DFT results

With r2SCAN ΔSCF on r2SCAN+rVV10 geometries, we obtain for a C atom (bonded to 3 H and C; one of 2 alike) of intact adsorbed acetylacetone (enol) on a-HfO$_{2}$ (6.7 F/nm²) (adsorbed at an areal density of 0.84/nm²) (remark: not checked against measurements; one small patch, and a learned potential made the glass; the surface is metastable, as it has a lower form) a C 1s binding energy shift referenced to gas-phase 2,4-pentanedione (C bonded to 3 H and C), mean over 2 such atoms of 0.46 eV, an initial-state part of the C 1s shift (relative to C bonded to 3 H and C in gaseous Hacac, a mean over 2 such atoms) of 1.47 eV and a final-state (screening) part of the C 1s shift (relative to C bonded to 3 H and C in gaseous Hacac, a mean over 2 such atoms) of -1.01 eV.

Calculations on a C atom (in a molecule with no bond to the surface; bonded to 2 O and C) of intact adsorbed CF3COOH on silylated SiO$_{2}$ (α-cristobalite, (101) face) with 2.4 –OSi(CH₃)₃ and 2.4 residual OH per nm² (adsorbed at an areal density of 0.61/nm²) with PBEsol ΔSCF on r2SCAN+rVV10 geometries (remark: not checked against measurements; one of several forms of this termination; at best metastable, as a reacted form is lower; less sure, as electrons probably drifted into a level that the hole pulls down) yield a C 1s binding energy shift relative to C bonded to 2 O and C in gas-phase CF$_{3}$COOH of -1.50 eV.

Calculations on a C atom (bonded to H and 2 C, and to Ir of the surface) of intact adsorbed (1,5-cyclooctadiene)(ethylcyclopentadienyl)iridium on adsorbate-free Ir(111) (adsorbed at an areal density of 0.63/nm²) with r2SCAN ΔSCF on r2SCAN+rVV10 geometries (remark: not checked against measurements; partly dissociated, with a bond stretched by over 18%) yield a core-level C 1s binding-energy shift (relative to C bonded to H, 2 C and Ir in gaseous Ir(EtCp)(cod), 1.44, 1.51 and 2.10 Å from its heavy neighbours, after adding the adsorbate-free surface's work function) of -0.15 eV, an initial-state part of the C 1s shift (relative to C bonded to H, 2 C and Ir in gaseous Ir(EtCp)(cod), 1.44, 1.51 and 2.10 Å from its heavy neighbours, after adding the adsorbate-free surface's work function) of 2.26 eV and a final-state (screening) part of the C 1s shift (relative to C bonded to H, 2 C and Ir in gaseous Ir(EtCp)(cod), 1.44, 1.51 and 2.10 Å from its heavy neighbours, after adding the adsorbate-free surface's work function) of -2.41 eV.

Calculations on a C atom (in C6H18N3Ti; bonded to 2 H, N and C; one of 2 alike) of the adsorbed product of the step N-Ti(NEtMe)3* + NH3 → N-Ti(NH2)(NEtMe)2* + HNEtMe (earlier: Ti(NEtMe)4 binds at N-H and loses NEtMe as HNEtMe) on fully NH-covered TiN(111), with NH on the N sites that continue the bulk lattice (adsorbed at an areal density of 1.08/nm²) with RPBE ΔSCF on r2SCAN+rVV10 geometries (remark: not checked against measurements; an idealized termination; the product may have lower forms; the hole is probably overscreened in this small cell) yield a core-level C 1s binding-energy shift (relative to C bonded to 2 H, N and C in gaseous Ti(NEtMe)4, after adding the adsorbate-free surface's work function) of -2.17 eV.

With HSE06 ΔSCF on r2SCAN geometries, we obtain for the Cl$_\text{O}$–C$_\text{O}$ pair in monoclinic ZrO$_{2}$ (charge +3, on the O site with 3 Zr at 2.05 to 2.16 Å, atom: C with 2 O at 1.44 to 1.53 Å and 5 Zr at 2.44 to 2.83 Å, part of the defect) (remark: such values missed their lab check) a C 1s core-level shift with respect to the carbon interstitial in the +4 charge state of -6.44 eV.

Calculations on a C atom (in CH3Ga; bonded to 3 H and Ga) of reacted GaMe3 (split into CH3Ga (on Pd) and 2 × CH3 (on Pd)) on adsorbate-free Pd(111) (adsorbed at an areal density of 0.95/nm²) with r2SCAN ΔSCF on r2SCAN+rVV10 geometries (remark: not checked against measurements; other products may be lower) yield a ΔBE(C 1s) vs. C bonded to 3 H and Ga in GaMe3(g) (adsorbate-free surface work function added) of -0.74 eV, an initial-state part of the C 1s shift (relative to C bonded to 3 H and Ga in gaseous GaMe3, after adding the adsorbate-free surface's work function) of 1.51 eV and a final-state (screening) part of the C 1s shift (relative to C bonded to 3 H and Ga in gaseous GaMe3, after adding the adsorbate-free surface's work function) of -2.25 eV.

With HSE06 ΔSCF on r2SCAN+rVV10 geometries, we obtain for a C atom (in C5H7NiO2; bonded to 3 H and C; one of 2 alike) of the adsorbed product of the step Si-H* + Ni(acac)2 → Si-Ni(acac)* + Hacac on H–Si(100)(2×1) with one Si–H bond per dimer atom (adsorbed at an areal density of 0.85/nm²) (remark: not checked against measurements; the product may have lower forms) a core-level C 1s binding-energy shift (relative to C bonded to 3 H and C in gaseous Ni(acac)2) of -0.82 eV.

With HSE06 ΔSCF on r2SCAN+rVV10 geometries, we obtain for a C atom (in a molecule with no bond to the surface; bonded to 2 N) of intact adsorbed 1,3-dimethylimidazol-2-ylidene on hydroxylated α-Al$_{2}$O$_{3}$(0001) slab carrying 15.3 bridging OH groups per square nanometer of surface (adsorbed at an areal density of 0.73/nm²) (remark: not checked against measurements) a chemical shift of the C 1s binding energy relative to C bonded to 2 N in gaseous IMe of -0.27 eV.

With PBEsol ΔSCF on HSE06 geometries, we obtain for a C atom (bonded to 1 H at 1.09 Å, 1 C at 1.70 Å and 2 Si at 1.86 to 1.87 Å; 3.8 Å from the defect's centre; 0.1 Å into the amorphous SiO2 from the interface at the Si face (0001) of 4H-SiC) at an O vacancy (charge +2; 2.7 Å into the amorphous SiO2 from the interface at the Si face (0001) of 4H-SiC) in a stack of SiO$_{2}$ on the polar planes of SiC (4H polytype) (remark: atoms' shifts narrowly missed their lab check; one small model of the interface; a final state kept from drawing electrons into an empty level; includes this model's interface dipole; not converged with the cell's size) a C 1s binding energy shift with respect to the average in the interior of defect-free 4H-SiC of 2.54 eV and a C 1s core-level shift in the initial-state approximation, relative to the average for atoms inside the 4H-SiC in the absence of the defect of 2.68 eV.

With r2SCAN ΔSCF on r2SCAN+rVV10 geometries, we obtain for a C atom (bonded to N and 2 C) of intact adsorbed aniline on hydroxylated hexagonal La$_{2}$O$_{3}$(0001) (10.0 OH/nm²) (adsorbed at an areal density of 0.83/nm²) (remark: not checked against measurements; one of several forms of this termination; the surface is metastable, as it has a lower form; a bond of the surface opens; a little less sure, as it converged slowly) a C 1s binding energy minus that of C attached to N and 2 C in gas-phase C₆H₅NH₂ of -1.02 eV and a final-state (screening) part of the C 1s shift (relative to C bonded to N and 2 C in gaseous aniline) of -1.12 eV.

With PBEsol ΔSCF on r2SCAN geometries, we obtain for Tc$_\text{C}$ in C in Fd-3m, No. 227 (charge -1, atom: C with 3 C at 1.50 Å and 1 Tc at 1.82 Å, 1.8 Å from the defect) (remark: such values missed their lab check; one k-point can split like atoms by about 0.3 eV) a C 1s core-electron binding energy shift (ΔCEBE) relative to the pristine lattice of -2.67 eV.

With r2SCAN ΔSCF on r2SCAN+rVV10 geometries, we obtain for a C atom (bonded to 3 H and C; one of 4 alike) of intact adsorbed Hf(NEtMe)4 on adsorbate-free W(110) (adsorbed at an areal density of 0.67/nm²) (remark: not checked against measurements; the hole is probably overscreened in this small cell; a charge-transfer final state, so the main line may lie higher) a core-level C 1s binding-energy shift (relative to C bonded to 3 H and C in gaseous Hf(NEtMe)4, after adding the adsorbate-free surface's work function) of 0.20 eV and a final-state (screening) part of the C 1s shift (relative to C bonded to 3 H and C in gaseous Hf(NEtMe)4, after adding the adsorbate-free surface's work function) of -1.63 eV.

With PBEsol ΔSCF on r2SCAN+rVV10 geometries, we obtain for a C atom (in C5H7O2; bonded to O and 2 C; one of 2 alike) of reacted acetylacetone (enol) (split into C5H7O2 (on Mg) and H (on O)) on clean (100)-oriented MgO surface (adsorbed at an areal density of 0.71/nm²) (remark: not checked against measurements; other products may be lower; less sure, as electrons probably drifted into a level that the hole pulls down) a C 1s XPS chemical shift vs. C bonded to O and 2 C in gaseous acetylacetone, C–O 1.25 Å, C–C 1.43–1.50 Å of -1.73 eV.

With r2SCAN ΔSCF on r2SCAN+rVV10 geometries, we obtain for a C atom (in CO; bonded to O, and to N and Si of the surface) of reacted CO (turned into CH2NO (with NH2 from the slab, on Si)) on amorphous Si2N2O with 1.7 NH2, 3.4 OH and 3.4 NH per nm² (coverage 0.85 per nm²) (remark: not checked against measurements; one small patch, and a learned potential made the glass; the surface is metastable, as it has a lower form; other products may be lower; less sure, as electrons probably drifted into a level that the hole pulls down) a C 1s core-electron binding energy shift (ΔCEBE) relative to C bound to O in an isolated CO molecule of -4.03 eV and a screening contribution to the C 1s binding energy shift with respect to C bound to O in gaseous CO of -3.47 eV.

Calculations on a C atom (bonded to 3 H and C) of intact adsorbed EtSH on bare wurtzite ZnO(10-10) (coverage 0.75 per nm²) with r2SCAN ΔSCF on r2SCAN+rVV10 geometries (remark: not checked against measurements; at best metastable, as a reacted form is lower) yield a C 1s ΔBE vs. C bonded to 3 H and C in EtSH gas of -0.18 eV, an initial-state part of the C 1s shift (relative to C bonded to 3 H and C in gaseous EtSH) of 1.15 eV and a final-state (screening) part of the C 1s shift (relative to C bonded to 3 H and C in gaseous EtSH) of -1.33 eV.

Calculations on a C atom (in C2H5; bonded to 3 H and C, and to Co of the surface) of the adsorbed product of the step ZnEt2 → ZnEt* + Et* on adsorbate-free Co(0001) (adsorbed at an areal density of 1.19/nm²) with r2SCAN ΔSCF on r2SCAN+rVV10 geometries (remark: not checked against measurements; the product may have lower forms) yield a ΔBE (C 1s, adsorbate-free surface WF added) vs. C bonded to 3 H and C in DEZn gas of -0.74 eV, an initial-state part of the C 1s shift (relative to C bonded to 3 H and C in gaseous ZnEt2, after adding the adsorbate-free surface's work function) of 2.03 eV and a final-state (screening) part of the C 1s shift (relative to C bonded to 3 H and C in gaseous ZnEt2, after adding the adsorbate-free surface's work function) of -2.77 eV.

Calculations on a C atom (bonded to 2 H, N and C) of intact adsorbed (3-dimethylaminopropyl)dimethylindium on adsorbate-free Cu(111) (adsorbed at an areal density of 1.14/nm²) with RPBE ΔSCF on r2SCAN+rVV10 geometries (remark: not checked against measurements; partly dissociated, with a bond stretched by over 18%; at best metastable, as a reacted form is lower) yield a core-level C 1s binding-energy shift (relative to C bonded to 2 H, N and C in gaseous InMe2(dmp), after adding the adsorbate-free surface's work function) of -1.39 eV.

Calculations on a C atom (in C12H9Co2O6; bonded to 2 C, and to 2 Pt of the surface) of reacted dicobalt hexacarbonyl tert-butylacetylene (split into C12H9Co2O6 (on Pt) and H (on Pt)) on adsorbate-free Pt(111) (adsorbed at an areal density of 0.94/nm²) with r2SCAN ΔSCF on r2SCAN+rVV10 geometries (remark: not checked against measurements; other products may be lower) yield a core-level C 1s binding-energy shift (relative to C bonded to 2 C and 2 Co in gaseous CCTBA, after adding the adsorbate-free surface's work function) of -0.65 eV, an initial-state part of the C 1s shift (relative to C bonded to 2 C and 2 Co in gaseous CCTBA, after adding the adsorbate-free surface's work function) of 1.72 eV and a final-state (screening) part of the C 1s shift (relative to C bonded to 2 C and 2 Co in gaseous CCTBA, after adding the adsorbate-free surface's work function) of -2.37 eV.

With HSE06 ΔSCF on r2SCAN+rVV10 geometries, we obtain for a C atom (bonded to N and 2 C; C-N 1.35 Å, C-C 1.40 to 1.41 Å) of intact adsorbed benzotriazole on bare anatase TiO2(101) (coverage 0.86 per nm²) (remark: not checked against measurements) a core-level C 1s binding-energy shift (relative to C bonded to N and 2 C in gaseous benzotriazole, 1.36, 1.39 and 1.41 Å from its heavy neighbours) of -0.25 eV.

Calculations on a C atom (bonded to 2 H, N and C; one of 2 alike) of intact adsorbed HNEt2 on bare Rh(111) (coverage 1.01 per nm²) with RPBE ΔSCF on r2SCAN+rVV10 geometries (remark: not checked against measurements) yield a core-level C 1s binding-energy shift (relative to C bonded to 2 H, N and C in gaseous HNEt2, after adding the adsorbate-free surface's work function) of -0.67 eV.

Calculations on a C atom (in C2H6Ga; bonded to 3 H and Ga; one of 2 alike) of reacted GaMe3 (split into C2H6Ga (on C) and CH3 (on Si)) on bare 4H-SiC(11-20) (adsorbed at an areal density of 0.93/nm²) with r2SCAN ΔSCF on r2SCAN+rVV10 geometries (remark: not checked against measurements; other products may be lower) yield a shift in carbon 1s binding energy from that of carbon bonded to 3 H and Ga in trimethylgallium vapour of -0.58 eV, an initial-state effect on the C 1s BE shift relative to the C atom bonded to 3 H and Ga in GaMe3 vapor of 1.21 eV and a C 1s core-level shift, final-state (screening) term, referenced to C bound to 3 H and Ga in gaseous Ga(CH3)3 of -1.79 eV.

Calculations on a C atom (in C4H10AlO; bonded to 3 H and C; one of 2 alike) of reacted AlMe2(OiPr) (split into C4H10AlO (on Ge and Si) and CH3 (on Si)) on adsorbate-free (100) surface of Si$_{0.5}$Ge$_{0.5}$ with p(2×2)-ordered tilted dimers (adsorbed at an areal density of 0.82/nm²) with r2SCAN ΔSCF on r2SCAN+rVV10 geometries (remark: not checked against measurements; one random arrangement of the alloy; other products may be lower) yield a shift in carbon 1s binding energy from that of carbon bonded to 3 H and one C in gaseous dimethylaluminium isopropoxide of 0.07 eV, an initial-state part of the C 1s shift (relative to C bonded to 3 H and C in gaseous AlMe2(OiPr)) of 1.62 eV and a final-state part of the C 1s core-level shift relative to C bonded to 3 H and C in gas-phase AlMe2(OiPr) of -1.55 eV.

With HSE06 ΔSCF on r2SCAN+rVV10 geometries, we obtain for a C atom (in C5H4F3O2, which has no bond to the surface; bonded to O and 2 C; one of 2 alike) of reacted trifluoroacetylacetone (enol) (split into C5H4F3O2 (with no bond to the surface) and H (on N)) on β-Si3N4(0001) with 6.0 NH2 and 6.0 NH per nm² (coverage 0.67 per nm²) (remark: not checked against measurements; other products may be lower) a core-level C 1s binding-energy shift (relative to C bonded to O and 2 C in gaseous Htfac, C-O 1.24 Å, C-C 1.41 to 1.54 Å) of -2.85 eV.

With r2SCAN ΔSCF on r2SCAN+rVV10 geometries, we obtain for a C atom (in CH3Ga; bonded to 3 H and Ga) of reacted GaMe3 (split into CH3Ga (on Ta) and 2 × CH3 (on Ta)) on adsorbate-free Ta(110) (adsorbed at an areal density of 0.81/nm²) (remark: not checked against measurements; other products may be lower; a charge-transfer final state, so the main line may lie higher) a ΔBE(C 1s) vs. C bonded to 3 H and Ga in GaMe3(g) (adsorbate-free surface work function added) of -1.02 eV and a final-state (screening) part of the C 1s shift (relative to C bonded to 3 H and Ga in gaseous GaMe3, after adding the adsorbate-free surface's work function) of -2.16 eV.

With HSE06 ΔSCF on r2SCAN+rVV10 geometries, we obtain for a C atom (in C6H14N; bonded to H, N and 2 C; one of 2 alike) of the adsorbed product of the step SiH3(NiPr2) → SiH3* + NiPr2* on unpassivated germanium (100) in the p(2×2) tilted-dimer structure (adsorbed at an areal density of 0.78/nm²) (remark: not checked against measurements; the product may have lower forms) a core-level C 1s binding-energy shift (relative to C bonded to H, N and 2 C in gaseous SiH3(NiPr2)) of -1.08 eV.

Calculations on C on P's site next to C on P's site in zinc-blende InP in F-43m (charge +2, atom: C with 1 C at 1.26 Å and 3 In at 2.35 to 2.53 Å, part of the defect) with r2SCAN ΔSCF (remark: such values missed their lab check; one k-point can split like atoms by about 0.3 eV) yield a C 1s binding energy minus that of carbon substituting for phosphorus in charge state -1 of 2.03 eV, a C 1s BE shift due to initial-state effects, relative to the C-on-P defect at q = -1 of 1.08 eV and a core-hole screening contribution to the C 1s binding-energy shift with respect to substitutional C_P with charge -1 of 0.95 eV.

With r2SCAN ΔSCF on r2SCAN+rVV10 geometries, we obtain for a C atom (bonded to H and 2 C; one of 4 alike) of intact adsorbed MgCp2 on clean (10-10)-oriented GaN surface (adsorbed at an areal density of 1.01/nm²) (remark: not checked against measurements; partly dissociated, with a bond stretched by over 18%) a carbon 1s core-electron binding energy shift (ΔCEBE) relative to the C site bonded to H, 2 C and Mg in a free magnesocene molecule of -0.51 eV, a ΔE$_{IS}$(C 1s) vs. C bonded to H, 2 C and Mg in gaseous MgCp2 of 1.08 eV and a CLS_FS of C 1s with respect to C bonded to H, 2 C and Mg in gaseous MgCp2 of -1.59 eV.